Calculated properties

Compound, Symmetry, Method, Formation energy per atom [eV atom⁻¹]
SrCd4Al, Cmmm, PBEsol, -0.20